Calculated properties

Crystal & System & Functional & Shortest bond length of Sc at its most favorable position at the domain wall [Å] & Q$_{B}$(Sc), lowest-energy site at the wall [e] & Shortest Sc bond length in the preferred domain [Å] & Q$_{B}$(Sc), lower-energy domain [e] \\
\hline
Sc dopant on the Zr site at the 180° (010) domain wall in orthorhombic Pca2_1 ZrO$_{2}$ & sign-flipped tetragonal distortion, zero polar-layer shift, Pbca-like at the wall, q = -1, defect at x = 0, y = 0, z = 0 of the nonpolar parent cell, areal density 1/(54 Å²) on the wall & r2SCAN+rVV10 & 2.07 & 2.14 & 2.06 & 2.13 \\